| Formula | Symmetry | Theory | Remark | Result |
|---|---|---|---|---|
| tetragonal Ni12Sc3V | P4/mmm | r2SCAN | - | elastic constant (C11) 258 GPa; elastic constant (C12) 136 GPa; elastic constant (C13) 136 GPa; elastic constant (C33) 258 GPa; elastic constant (C44) 110 GPa; elastic constant (C66) 113 GPa |
| MgAgZn | P-6m2 | r2SCAN | - | absorption of a small sphere in water (400 to 700 nm) 11 μm²/μm³; absorption of a small sphere in water (700 to 1350 nm) 2.1 μm²/μm³ |
| rhombohedral HfNa4Pu3Te8 | R-3m | r2SCAN+rVV10 | - | net magnetic moment 1.0 μB per atom |
| orthorhombic ordered CaGa1.5Al0.5 | Fmmm | r2SCAN | - | volume 23 Å³ per atom |
| trigonal MgSn6Sr2 | P-3m1 | r2SCAN | - | resistivity times mean free path along worst axis 34.8 ×10⁻¹⁶ Ω m² |
| orthorhombic Br5Cs2LiTl | Cmc21 | r2SCAN+rVV10 | - | mean Bader basin volume (Cs) 38.1 Å³; mean Bader basin volume (Li) 4.9 Å³; mean Bader basin volume (Tl) 26.5 Å³; mean Bader basin volume (Br) 43.2 Å³ |
| monoclinic BaCaS4Si | P21/m | r2SCAN+rVV10 | elastically unstable | density 3.24 g/cm³ |
| trigonal Cl9Cs2Sb2Tl | P-3m1 | r2SCAN+rVV10 shifted to the HSE06 gap | - | refractive index at long wavelengths 2.06; electronic permittivity 4.25; refractive index at 589 nm 2.20; birefringence at long wavelengths 0.008; birefringence at 589 nm 0.017; Abbe number 8.4 |
| orthorhombic CuIrRhS4 | Imma | r2SCAN | - | bulk modulus 123 GPa |
| TbMgSn | I4/mmm | r2SCAN | - | unscreened plasma energy of free electrons 3.16 eV; least unscreened plasma energy over polarisations 2.13 eV; lowest plasmon 13.59 eV; sunlight absorbed by an opaque piece 51 %; daylight through a 10 nm film 29 %; width of hyperbolic range 0.00 eV |
| MgInBi | F-43m | r2SCAN+rVV10 | - | nearest neighbours (Mg–Bi) 3.04 Å; nearest neighbours (Mg–In) 3.04 Å |
| Ba3Sn2Sb4 | C2/m | r2SCAN+rVV10 | - | formation energy -0.8 eV per atom |
| monoclinic Na2O2·8H2O | C2/c | r2SCAN+rVV10 shifted to the HSE06 gap | - | onset of direct absorption at 1 per μm 5.75 eV; computed onset above band gap 0.14 eV; onset of direct absorption at 10 per μm 7.93 eV; direct absorption at 589 nm 0.00 per μm; efficiency of an ideal solar cell 0.5 μm thick by direct absorption 0.0 % |
| TiRh3Zn2 | P4/mmm | r2SCAN | - | nearest neighbours (Rh–Zn) 2.58 Å; nearest neighbours (Ti–Rh) 2.61 Å |
| LiLaTiO4 | P4/nmm | r2SCAN | - | gap slope with pressure 22.0 meV/GPa; computed gap slope with log volume -2.67 eV; computed least direct gap slope with log volume -2.80 eV; hydrostatic bulk modulus 122 GPa |
| CuP2O6 | C2/c | HSE06 | - | sizes of the largest moments within atomic spheres (Cu) 0.81 μB |
| triclinic Au3PdZn8 | P1 | r2SCAN | - | electrons per atom (filled shells, Pd 4d) 9.6; band centre from the Fermi level (filled shells, Pd 4d) -3.41 eV; electrons per atom (filled shells, Au 5d) 9.8; band centre from the Fermi level (filled shells, Au 5d) -5.24 eV; electrons per atom (filled shells, Zn 3d) 10; band centre from the Fermi level (filled shells, Zn 3d) -7.69 eV |
| triclinic C10H10HgI2N4 | P-1 | r2SCAN+rVV10 | - | hole mass (at 19° from [1−1−1]) 1.3 m_e; hole mass (at 19° from [111]) 5.3 m_e; hole mass (at 14° from b) 40 m_e |
| tetragonal GeSbZr4 | P4/mcc | r2SCAN | - | nearest neighbours (Ge–Ge) 2.83 Å; nearest neighbours (Sb–Sb) 2.83 Å; nearest neighbours (Zr–Ge) 2.84 Å |
| Sm3TlC | Pm-3m | r2SCAN | - | electrons per atom (filled shells, Sm 5d) 1.9; electrons per atom (filled shells, Tl 6s) 1.4; band centre from the Fermi level (filled shells, Tl 6s) -6.23 eV; electrons per atom (filled shells, Tl 6p) 2.6; band centre from the Fermi level (filled shells, Tl 6p) -0.96 eV; electrons per atom (filled shells, C 2p) 3.2 |
| orthorhombic BaCoHo2O5 | Pnma | r2SCAN+U | - | hole mass (along a) 27 m_e; hole mass (along b) 43 m_e |
| tetragonal Al2Cu4MnSc | P4/mmm | r2SCAN | - | quadrupole coupling size (Mn) 9.22 MHz; highest NQR line (Mn) 2.77 MHz; field gradient Vzz (Cu) 0.48 ×10²¹ V/m²; field gradient's asymmetry (Cu) 0.11; quadrupole coupling size (Cu) 2.56 MHz; highest NQR line (Cu) 1.28 MHz |
| orthorhombic C4Ho4Ni13 | Cmmm | r2SCAN | - | resistivity times mean free path along worst axis 29.9 ×10⁻¹⁶ Ω m² |
| tetragonal MoPtTi2 | P4/mmm | r2SCAN | - | volume 15 Å³ per atom |